r²SCAN gives P(N) in MgCa3N (Pm-3m, cubic) (1 out of 7) an a-axis length of 5.077 Å, an average bond length at the dopant site (6 nearest neighbors) of 2.787 Å and a lattice volume change on a per-atom basis of 4.707 %.
HSE06 gives Zn(Ga) in GaReSi (P4/nmm, tetragonal) (1 out of 16) a theoretical width of the largest electronic gap close to EF of 0.604 eV and a theoretical E_gap (HOMO-LUMO) of 0.000 eV.
PBE0 predicts that V(P)⁰ (4-fold site) in K2P3 (Fmmm, orthorhombic) (30 atoms per supercell) has a theoretical width of the largest electronic gap close to EF of 1.411 eV, a theoretical E_gap (HOMO-LUMO) of 1.411 eV, a net μ_spin per cell of 1 Bohr magnetons and a largest on-site spin moment of 0.138 Bohr magnetons.
PET-OMat-S (machine-learned potential) gives Pb5SnS3TeSe2 (Cm, monoclinic) an enthalpy of formation of -0.5 eV atom⁻¹.
r²SCAN gives InBaO3 (Pm-3m, cubic) a density of states N(E) averaged over approximately EF ± 0.4 eV of 0.882 states/eV per atom.
r2SCAN+SOC gives Li(Ag) in AgMo7 (C2/m, monoclinic) (1 out of 4) a density of states N(E) averaged over approximately EF ± 0.4 eV of 0.664 states/eV per atom.
HSE06 gives Sn2Au2LaBa (P-3m1, trigonal) (remark: doubtful: it includes the strain energy of another functional's geometry) an enthalpy of formation of -0.8 eV atom⁻¹.
HSE06 predicts that Ni substituting for Al (13-fold site) in Ru5Al6 (C2/m) (1 in 18) has a substitutional energy of 2.5 eV.
LDA predicts that InCu2SeS2 (Cc, monoclinic) (remark: doubtful: it includes the strain energy of another functional's geometry) has an enthalpy of formation of -0.4 eV atom⁻¹.
r²SCAN gives a (1 0 0) slab of PtTi2Si2 (P4/mbm, tetragonal) (film thickness 6.2 Å) an E_vac − EF of 4.0 eV.
PBEsol gives a (0001) slab of NiLi2O2 (P-3m1, trigonal) (film thickness 4.9 Å) a largest on-site spin moment of 1.506 Bohr magnetons.
r2SCAN+D4 gives In5AsSb4 (I-4) a volume per atom of 33 Å3/atom.
r²SCAN predicts that a slab model of the (100) surface of Al3MoTi2 (roughly 8 angstroms thick, using the ordered phase's crystallographic axes, outermost aluminum atoms replaced by silicon) has a theoretical Eg of 0.0 eV.
HSE06 predicts that V(Te)⁰ (site 2 of 5) in Zn5HgSeTe5 (Cm, monoclinic) (36 atoms per supercell) has a theoretical width of the largest electronic gap close to EF of 1.368 eV and a theoretical E_gap (HOMO-LUMO) of 1.368 eV.
vdW-DF-C09 predicts that a (1 1 0) slab of CuPd3Fe (Cmcm, orthorhombic) (film thickness 7.6 Å) has an E_vac − EF of 4.6 eV.
r²SCAN predicts that a (1 0 0) slab of sodium tetraiodoaluminate (I-4, tetragonal) (film thickness 10.7 Å) has an ionization potential (IP) of 6.7 eV.